Simulation summary

* In3Se4 (space group R-3m), at 2 GPa: LDA density of states within about 0.2 eV of the Fermi level 0.162 states/eV per atom